With HSE06 (relaxed in HSE06), we obtain for O_i in amorphous InGaZnO4 generated with a cooling rate of 270 K/ps (at a site where it rests at charge 0 as a peroxide ion, with O bonded to Zn at 2.00 Å, In at 2.09 Å, and O bonded to In at 2.12 Å, Zn at 2.27 Å, Zn at 2.32 Å) (remark: a learned potential made the glass; not checked against measurements, and a related check on crystals missed; the RPA puts such levels lower in energy; one site in one model; includes a lasting rearrangement of the glass) a (0/2-) thermodynamic transition level below the conduction band edge of 1.13 eV.